Calculated properties

Formula	Symmetry	System	Functional	Remark	Result
cubic BaZrO3	Pm-3m	Ir substituting for Zr, 1 in 8	r2SCAN-L	-	cell spin magnetic moment 1 μB; maximum local spin moment 0.576 μB
cubic Co₂Nb	Fd3̄m, No. 227	Ru on the Nb site (Ru(Nb)), 1 of 8 replaced	DFT-PBEsol	doubtful	cell spin magnetic moment 3.364 μB
rhombohedral GaInO₄Zn	R3m, No. 160	Ca on the In site (Ca(In)), 1 of 4 replaced	DFT-PBEsol	-	cell spin magnetic moment 0.999 μB; maximum local spin moment 0.068 μB
MgCd3Te4	Pm	neutral Cd vacancy (site 1 of 3), 32-atom cell	DD-r2SCANH	doubtful	cell spin magnetic moment 2 μB
monoclinic Al₅Ga₂N₇	C2/m, No. 12	C on the N site (C(N)) (next to 4 Al and 2 Ga), 1 of 21 replaced	r2SCAN+D3(BJ)-ATM	doubtful: the cell isn't fully relaxed	cell spin magnetic moment 1 μB; maximum local spin moment 0.347 μB
monoclinic S₂Si	P2₁/c, No. 14	Cr on the Si site (Cr(Si)), 1 of 12 replaced	r2SCAN+rVV10	-	cell spin magnetic moment 2 μB; maximum local spin moment 1.868 μB
LiNbO3	Pm	N substituting for O (2-fold site), 1 in 18	DFT (LDA)	-	cell spin magnetic moment 1 μB; maximum local spin moment 0.250 μB
orthorhombic BeCl₃Rb	Cmc2₁, No. 36	neutral interstitial F atom (Fᵢ), 30-atom supercell	DFT-PBEsol	-	cell spin magnetic moment 1 μB; maximum local spin moment 0.226 μB
hexagonal HNa₃Te	P6₃/mmc, No. 194	P on the Te site (P(Te)), 1 of 6 replaced	RS-DDH	-	cell spin magnetic moment 1 μB; maximum local spin moment 0.327 μB
tetragonal ordered In₀.₂₅Ga₀.₂₅Al₀.₅P	P4̄m2, No. 115	neutral vacant In site (Vac(In)), 32-atom supercell	DFT-PBEsol	doubtful: the moment doesn't fit the electron count, so bands are partly filled on this k-mesh	cell spin magnetic moment 0.588 μB; maximum local spin moment 0.088 μB
tetragonal Al₂Ru	I4/mmm, No. 139	Pb on the Ru site (Pb(Ru)), with 11.1% lead	r2SCAN+SOC	-	cell spin magnetic moment 1.914 μB; maximum local spin moment 0.361 μB; maximum on-site orbital magnetic moment (absolute value) 0.007 μB
monoclinic O₄ScV	C2/c, No. 15	In on the vanadium site (In(V)), 1 of 4 replaced	PBEsol+SOC	-	cell spin magnetic moment 2 μB; maximum local spin moment 0.514 μB; maximum on-site orbital magnetic moment (absolute value) 0.001 μB
triclinic LiC₂H₃O₅	P1, No. 1	N on the O site (N(O)) (site 4 of 5), 1 of 20 replaced	vdW-DF-cx	-	cell spin magnetic moment 1 μB; maximum local spin moment 0.282 μB
triclinic ClLuO₄W	P1̄, No. 2	neutral vacant Cl site (Vac(Cl)), 42-atom supercell	mBEEF	-	cell spin magnetic moment 1 μB; maximum local spin moment 0.223 μB
monoclinic O₂Zr	C2/m, No. 12	neutral vacant Zr site (Vac(Zr)) (site 2 of 2), 36-atom supercell	optB88-vdW	-	cell spin magnetic moment 4.001 μB; maximum local spin moment 0.624 μB
trigonal BaK₂MnO₈V₂	P3̄m1, No. 164	neutral vacant K site (Va(K)), 28-atom supercell	DFT-r2SCAN	-	cell spin magnetic moment 9 μB; maximum local spin moment 4.259 μB